Computed values

crystal; space group; theory; shear modulus [GPa]; Young's modulus [GPa]
Cu1 O4 Re1; #63; r2SCAN+U; 15; 39